Computed values

Formula	Space group	System	Functional	Remark	Result
Mg2RhAgSb2	P-42m, no. 111	-	r2SCAN+rVV10	-	calculated density 6.77 g cm⁻³; decomposition energy (negative if stable) 81 meV atom⁻¹; cohesion energy 3.41 eV atom⁻¹; total density of states (TDOS) at EF 0.48 per eV per atom
1T-TiSe2	P-3m1	-	r2SCAN+D4	-	exfoliation energy per unit area 17.6 meV/Å²
Mg6MnO8	Cmcm	-	HSE	-	theoretical lowest direct bandgap 4.42 eV; calculated density 3.77 g cm⁻³; decomposition energy (negative if stable) 24 meV atom⁻¹
Ba2RuTaO6	Fm-3m	neutral O vacancy, O-rich	r²SCAN	-	defect formation energy 4.85 eV
Pb2PtSn3O12	P2/c, no. 13	-	r2SCAN+rVV10	-	magnetic moment 0.00 μB per atom
NiZrW3O12	R-3, no. 148	(01-12) facet, slab: large	the study of adsorption in HSE06 (starting from r2SCAN's structures)	-	ΔE_ads(OH) at the HSE06 level 1.57 eV
Hf2ON2H2	R-3m, no. 166	-	r2SCAN+D4	-	magnetic moment 0.00 μB per atom
AuGe6P6	C2/m, no. 12	(20-1) facet	r²SCAN	-	valence band maximum below the vacuum level 5.75 eV
Sc3Ta2Pb2B8	R-3m, no. 166	-	r²SCAN	-	volume 12.6 Å3/atom
Mn8VSi15O40	P-1, no. 2	-	r2SCAN+U	the magnetic order is undecided	magnetic moment 0.33 μB per atom
La3V2N6	I4/mmm, no. 139	-	r²SCAN	-	heat of formation -1.53 eV atom⁻¹
RaBa4O5	P6_3/mmc, no. 194	-	r2SCAN+rVV10	-	calculated density 6.88 g cm⁻³; cohesion energy 5.26 eV atom⁻¹
PtAlSi	F-43m, no. 216	(111) facet, sites: 2	RPA, on RPBE's structures	-	RPA adsorption energy of CO -0.51 eV
Zr2Co3Ga	P6_3/mmc, no. 194	-	GGA-PBEsol	-	magnetic moment 0.00 μB per atom
Y2Tc2O7	Fd-3m, no. 227	-	r²SCAN	-	shear modulus 102 GPa; Young modulus 261 GPa
Na4BC11(BH4)2	C2, no. 5	-	r2SCAN+rVV10	-	volume 9.6 Å3/atom